First-principles data

| crystal | symmetry | system | theory | remark | result |
|---|---|---|---|---|---|
| hydroxylated α-Al2O3(0001), with 15.3 bridging OH per nm² | - | reaction O-H* + O-Y(OH)2* → (O)2Y(OH)* + H2O (condensation; following O-H* + YCp3 → O-Y(C5H5)2* + CpH and then O-Y(C5H5)2* + H2O → O-Y(C5H5)(OH)* + CpH and then O-Y(C5H5)(OH)* + H2O → O-Y(OH)2* + CpH; the grafted Y is bonded to one O and two OH of the surface), 1.37 nm² cell | HSE06-D3(BJ)//r2SCAN+rVV10 | not checked against measurements | energy of the separated products relative to the initial state 1.51 eV; ΔE_rxn to the separated products at the best site found 1.07 eV; reaction energy with the products still adsorbed 0.61 eV; energy change on desorption of the product molecule (adsorbed → gas) 0.91 eV |
| pristine Pt(111) | - | ordered monolayer of the amine C6H7N (R-NH2 → RNH2*, R = phenyl), 2-molecule cell, 4.28 molecules/nm² | rev-vdW-DF2 | this kind of calculation missed its lab check; such tilts were far too large; not every molecule is bonded to the surface | tail tilt ⟨θ⟩ from the surface normal 49 ° |
| InGaZnO4 | - | recoiling O atom, layered, Ga/Zn-ordered structure, axes b < a < c, bonded to 2 Ga and 2 Zn, 182-atom cell at 0 K, kicked along [1 -0.3 -0.75], 42° from pointing at a bonded neighbour, on a line that passes 0.3 Å from the O atom 2.6 Å ahead, one trajectory after a recoil of 24.8 eV | r2SCAN molecular dynamics | - | number of gallium vacancies remaining 0.00; number of indium vacancies remaining 0.00; number of oxygen vacancies remaining 1; number of zinc vacancies remaining 0.00; number of surviving interstitials, off-site atoms and antisites 2; like-atom replacement count 0.00 |
| moly disilicide | No. 139 | one excess Cd atom, in a Si site, the original Si pushed off it | r²SCAN | - | Cd site moment, m(Cd) 0 μ_B; defect relaxation volume 27.1 Å^3; shortest Cd-Si interatomic distance 2.52 Å; shortest Cd-Mo interatomic distance 2.69 Å |
| 6-atom zinc cluster on the (111) surface of rhodium | - | putative global minimum, unreacted with the surface | PBEsol | the same calculation in r2SCAN+rVV10 missed its lab check; a larger cell may hold a lower, longer shape | energy gain per atom on clustering of isolated adatoms (positive if clustering is favorable) 0.18 eV; energy cost of splitting off one atom as an isolated adatom 0.37 eV; energy per atom relative to the bulk metal -0.61 eV; cohesive energy per atom of the adsorbed cluster, including its bonding to the surface, vs. free atoms (positive = bound) 2.19 eV; fragmentation energy, N → 4 + 2 atoms, both fragments adsorbed 0.62 eV; fragmentation energy, N → 3 + 3 atoms, both fragments adsorbed 0.51 eV |
| 5-atom Bi cluster on CH3-covered Si(111) with full coverage of one CH3 on each top-layer Si atom | - | putative global minimum, unreacted with the surface | rev-vdW-DF2 | the same calculation in r2SCAN+rVV10 missed its lab check | energy gain per atom on clustering of isolated adatoms (positive if clustering is favorable) 2.04 eV; energy cost of splitting off one atom as an isolated adatom 1.49 eV; cohesive energy per atom of the adsorbed cluster, including its bonding to the surface, vs. free atoms (positive = bound) 2.20 eV; fragmentation energy, N → 3 + 2 atoms, both fragments adsorbed 2.24 eV |
| ZrSSe/ZrS2 van der Waals bilayer sliding from AbC AcB to AbC BaC stacking, upper ZrSSe layer with Se facing ZrS2, S facing vacuum and Zr in between | - | stacking listed bottom to top, anions in uppercase, layers strained to a common in-plane lattice constant | optB86b-vdW | not checked against measurements | unit-cell parameter 3.680 Å; change in the potential step ΔV = V(vacuum above) − V(vacuum below) -133.0 mV; out-of-plane 2D switchable polarisation (magnitude of ΔPz/2) 0.589 pC/m |
| non-crystalline In–Ga–Zn oxide with [In]:[Ga]:[Zn] = 2:3:1 | - | O atom (neighbours Ga at 1.89 Å (which has 5 O), Zn at 2.12 Å (5 O), In at 2.24 Å (6 O), In at 2.33 Å (6 O)), quenched sample no. 3, free of defects, convolved with a 1 eV broadening function, energies calibrated on the observed peak of ZnO | LAK with a full core hole on r2SCAN geometries | not checked against measurements; a learned potential made the glass | oxygen K-edge photoabsorption cross section at peak 1 of 2 1.02 Mb; σ_abs at O K-edge peak 2 of 2 0.98 Mb |
| CH3OH* dissociation to CH2OH* and H* on C54-phase TiSi2(131) with mixed Si/Ti termination (indexed with a < b < c) | - | - | RPBE//rev-vdW-DF2 | not checked against measurements | ΔE of reaction with adsorbates at infinite separation 0.59 eV |
| sulfur diffusing along a symmetric Σ3 (111)[1-10] tilt boundary in FCC iridium | - | - | PBEsol | the same calculation in r2SCAN missed its lab check; the defect probably lies lower away from the boundary | activation energy in the easiest direction minus the bulk value 0.04 eV; effective boundary activation energy with segregation, Qgb + E_seg, minus the bulk activation energy (lowest-Q direction) -0.17 eV |
| diamond (carbon) | - | B at a substitutional site neighboring S at a substitutional site (B_{C}–S_{C}), charge 0, spin 1/2, about Cs symmetry, nucleus: S with 3 C at 1.70 to 1.76 Å and 1 B at 1.72 Å, part of the defect and with the most spin | HSE06 | the isotropic part lacks core polarization | ³³S principal hyperfine coupling constant of smallest magnitude 50.0 MHz; ³³S A-tensor eigenvalue with the middle absolute value 53.6 MHz; ³³S A-tensor eigenvalue with the largest absolute value 137 MHz |
| NH2 adsorbed on Al/Cu-terminated θ-CuAl2 (101) slab | - | - | rev-vdW-DF2 | this method missed its lab check | formation energy relative to NH3(g) and H2(g) -0.95 eV |